With DFT-PBE, we obtain for Bi2Cu2AgNi3 [Pmm2, no. 25] (-0.8% axial strain in the [010] direction) an electronic DOS in a window of about ±0.2 eV centered on the Fermi energy of 0.629 states/eV per atom, a strain-induced change in total energy of 0.193 meV atom⁻¹ and a uniaxial stress (tension positive) of -0.339 GPa. With DFT-PBEsol, we obtain for LiNa3S4 [P-6m2, no. 187] (remark: doubtful) an average ε∞ of 4.410.